First-principles data

w-Al0.75Sc0.25N with 8.33% P on the anion sublattice, 0 GPa, Al36Sc12P4N44 quasirandom supercell, single configuration
functional: HSE06
remark: the same calculation in r2SCAN+rVV10 missed its lab check
electromechanical coupling kt²: 13.9 %

wurtzite AlN co-doped with Zn (16.7% of cation sites) and Ti (16.7% of cation sites), 0 GPa, Al32Zn8Ti8N48 quasirandom supercell, single configuration
functional: LDA
remark: the same calculation in r2SCAN+rVV10 missed its lab check
electromechanical coupling kt²: 9.1 %

wurtzite GaN with Be on 25% of the cation sites and Hf on 25% of the cation sites, stress-free, one quasi-random Ga24Be12Hf12N48 cell
functional: LDA
remark: not checked against measurements
electromechanical coupling kt²: 6.1 %

Mg-doped wurtzite ZnO with Mg on 25% of cation sites, 0 GPa, Zn36Mg12O48 quasirandom supercell, single configuration
functional: HSE06
remark: not checked against measurements
electromechanical coupling kt²: 9.7 %

wurtzite AlN co-doped with Ca (25% of cation sites) and Ta (12.5% of cation sites), 0 GPa, Al30Ca12Ta6N48 quasirandom supercell, single configuration
functional: r2SCAN
remark: the same calculation in r2SCAN+rVV10 missed its lab check
electromechanical coupling kt²: 19.7 %

Gd-doped wurtzite AlN with Gd on 8.33% of cation sites, (0001) film, -3% biaxial strain, one Al44Gd4N48 SQS
functional: r2SCAN+rVV10
remark: this method missed its lab check
electromechanical coupling kt²: 3.0 %

wurtzite AlN co-doped with Zn (25% of cation sites) and W (8.33% of cation sites), 0 GPa, Al32Zn12W4N48 quasirandom supercell, single configuration
functional: r2SCAN
remark: the same calculation in r2SCAN+rVV10 missed its lab check; the gap is narrow, which makes responses unsure
electromechanical coupling kt²: 4.7 %

wurtzite GaN with Sc on 50% of the cation sites, (0001) film at +1% biaxial strain, one quasi-random Ga24Sc24N48 cell
functional: PBEsol
remark: not checked against measurements
electromechanical coupling kt²: 35.7 %